[r2SCAN] SrGaAtO6 (space group No. 163): energy above hull = 64 meV/atom, density = 5.91 g/cm³, formation energy with spin-orbit coupling = -1.370 eV/atom
[r2SCAN] ordered Ba0.5Sr0.5Ni2Si (space group No. 187): elastic constant (C11) = 184 GPa, elastic constant (C12) = 71.8 GPa, elastic constant (C13) = 33.9 GPa, elastic constant (C33) = 127 GPa, elastic constant (C44) = 13.9 GPa